First-principles data

compound	space group	system	method	remark	electronic DOS in a window of about ±0.2 eV centered on the Fermi energy [states/eV per atom]
Ta2NbN3	P-6	+2% biaxial strain in the (10-10) plane, other dimensions held	DFT-PBEsol	doubtful: the average over energy may be far from the value at the Fermi level itself, and can even change the other way	0.115